* Ti3ZnC2 (space group P63/mmc): r2SCAN meta-GGA density 5.14 g cm⁻³, decomposition energy (negative if stable) 30 meV per atom, cohesive energy per atom 5.89 eV per atom, DOS(E_F) 0.33 per eV per atom